First-principles data

r2SCAN predicts that the ScZn₂Ge₂ (0001) surface (P3̄m1) (slab: large) has a r2SCAN-calculated hydrogen adsorption energy ΔE_H of -0.392 eV, a ΔE_ads(CO) at the r²SCAN level of -0.48 eV and an E_ads(H) − E_ads(CO) (r²SCAN) of 0.08 eV. r2SCAN gives the ZrPtZn (130) surface (Cmcm) a r2SCAN-calculated hydrogen adsorption energy ΔE_H of -0.62 eV, a r2SCAN-calculated oxygen adsorption energy ΔE_O of -2.04 eV and a r2SCAN-calculated ΔΔE_ads(H − O) of 1.42 eV. r2SCAN gives the Zn₂Ni₃SbO₈ (100) surface (P4₃32) (slab: large) a r2SCAN-calculated hydrogen adsorption energy ΔE_H of -1.10 eV, a r2SCAN-calculated sulfur adsorption energy ΔE_S of 0.66 eV and a r2SCAN-calculated ΔΔE_ads(H − S) of -1.76 eV. r2SCAN predicts that Ca₃Cu₈Sn₄ (P6₃mc) has a r2SCAN-calculated hydrogen adsorption energy ΔE_H of -0.649 eV. r2SCAN predicts that the (001) surface of NbAu (P4/nmm) (slab: large) has a r2SCAN-calculated hydrogen adsorption energy ΔE_H of -0.21 eV, a r2SCAN-calculated nitrogen adsorption energy ΔE_N of -0.89 eV and a r2SCAN-calculated ΔΔE_ads(H − N) of 0.68 eV. r2SCAN gives the (10-10) surface of V4GaC3 (P63/mmc) a r2SCAN-calculated hydrogen adsorption energy ΔE_H of -0.41 eV. r2SCAN gives the FeNiCuGe₂ (112) surface (Pmma) a r2SCAN-calculated hydrogen adsorption energy ΔE_H of 0.01 eV. r2SCAN gives the (0001) surface of Ge5Te6 (R-3m) a r2SCAN-calculated hydrogen adsorption energy ΔE_H of 0.37 eV. r2SCAN predicts that the YCu₃V₄O₁₂ (111) surface (Im3̄) has a r2SCAN-calculated hydrogen adsorption energy ΔE_H of -0.87 eV, a r2SCAN-calculated sulfur adsorption energy ΔE_S of -0.57 eV and a r2SCAN-calculated ΔΔE_ads(H − S) of -0.30 eV. r2SCAN gives the Mg₂MnIr₅B₂ (100) surface (P4/mbm) a r2SCAN-calculated hydrogen adsorption energy ΔE_H of -1.09 eV, a ΔE_ads(CO) at the r²SCAN level of -2.846 eV and an E_ads(H) − E_ads(CO) (r²SCAN) of 1.76 eV. r2SCAN predicts that the (11-20) surface of Ti3Se4 (P63/m) has a r2SCAN-calculated hydrogen adsorption energy ΔE_H of -0.51 eV, a r2SCAN-calculated nitrogen adsorption energy ΔE_N of -1.32 eV and a r2SCAN-calculated ΔΔE_ads(H − N) of 0.816 eV. r2SCAN gives the (0001) surface of rhombohedral Sb (R-3m) a r2SCAN-calculated hydrogen adsorption energy ΔE_H of 0.78 eV, a ΔE_ads(OOH) at the r²SCAN level of 4.166 eV and an E_ads(H) − E_ads(OOH) (r²SCAN) of -3.39 eV. r2SCAN predicts that the Ni₂AsTe₂ (0001) surface (P6₃/mmc) (slab: large) has a r2SCAN-calculated hydrogen adsorption energy ΔE_H of 0.87 eV, a ΔE_ads(OOH) at the r²SCAN level of 4.683 eV and an E_ads(H) − E_ads(OOH) (r²SCAN) of -3.81 eV. r2SCAN predicts that the Zr₃C (0001) surface (R3̄m) has a r2SCAN-calculated hydrogen adsorption energy ΔE_H of -1.50 eV. r2SCAN gives the Sr₂Pd₂Pt₂P₃ (114) surface (I4̄m2) (slab: large) a r2SCAN-calculated hydrogen adsorption energy ΔE_H of -0.29 eV, a r2SCAN-calculated sulfur adsorption energy ΔE_S of -0.884 eV and a r2SCAN-calculated ΔΔE_ads(H − S) of 0.59 eV. r2SCAN predicts that the (001) surface of Pd5Si (C2/m) (slab: large) has a r2SCAN-calculated hydrogen adsorption energy ΔE_H of -0.48 eV, a r2SCAN-calculated sulfur adsorption energy ΔE_S of -1.581 eV and a r2SCAN-calculated ΔΔE_ads(H − S) of 1.10 eV. r2SCAN predicts that the (11-1) surface of Ca2Pd2Sb (C2/c) has a r2SCAN-calculated hydrogen adsorption energy ΔE_H of -0.58 eV. r2SCAN gives the BaCuAs (101̄2) surface (P6₃/mmc) a r2SCAN-calculated hydrogen adsorption energy ΔE_H of -0.52 eV, a r2SCAN-calculated chlorine adsorption energy ΔE_Cl of -2.43 eV and a r2SCAN-calculated ΔΔE_ads(H − Cl) of 1.91 eV. r2SCAN predicts that the Zr₅Te₄ (110) surface (I4/m) has a r2SCAN-calculated hydrogen adsorption energy ΔE_H of -0.74 eV. r2SCAN gives the NiPdSi₂ (011) surface (P2₁/m) a r2SCAN-calculated hydrogen adsorption energy ΔE_H of -0.741 eV, a ΔE_ads(CO) at the r²SCAN level of -0.78 eV and an E_ads(H) − E_ads(CO) (r²SCAN) of 0.03 eV. r2SCAN predicts that the perovskite CaOsO₃ (010) surface has a r2SCAN-calculated hydrogen adsorption energy ΔE_H of -0.81 eV, a ΔE_ads(CH₃) at the r²SCAN level of -0.30 eV and an E_ads(H) − E_ads(CH₃) (r²SCAN) of -0.50 eV. r2SCAN gives the Mn₄GeP (114) surface (Pnma) a r2SCAN-calculated hydrogen adsorption energy ΔE_H of -0.88 eV, a r2SCAN-calculated nitrogen adsorption energy ΔE_N of -0.96 eV and a r2SCAN-calculated ΔΔE_ads(H − N) of 0.079 eV. r2SCAN gives the ZrMoSb₄ (201̄) surface (Cm) (slab: large) a r2SCAN-calculated hydrogen adsorption energy ΔE_H of -0.17 eV, a r2SCAN-calculated sulfur adsorption energy ΔE_S of -1.19 eV and a r2SCAN-calculated ΔΔE_ads(H − S) of 1.02 eV. r2SCAN predicts that the Nb₂S₃ (101̄) surface (P2₁/m) has a r2SCAN-calculated hydrogen adsorption energy ΔE_H of 0.57 eV.